Computed values

[GGA-PBE] magnesium plumbide (Mg₂Pb) (space group #225): mean density of states in a window of roughly ±0.2 eV centred on EF = 0.100 states/eV per atom
[GGA-PBEsol] Se₄SnTa, nanosheet, -1% biaxial strain in its plane: mean density of states in a window of roughly ±0.2 eV centred on EF = 0.434 states/eV per atom
[MS2] Bi₂GeTe₄, nanosheet (remark: doubtful): E_vac − E_CBM = 4.8 eV
[GGA-PBEsol] BCu₂GaSe₄ (space group #82): E_form = -0.3 eV atom⁻¹